Q: What does DFT (PBE) give for a (100)-oriented surface of NbTiO4 (niobium titanium oxide) in No. 65 (6.6 Å thin film)?
A: The work function is 4.75 eV.

Task: estimate the DFT (PBE) result for the neutral Al(Sb) defect in ordered Al0.75In0.25Sb in No. 215 (32-atom supercell, referenced to the pure elements) (remark: doubtful).
Answer: ΔEf 1.93 eV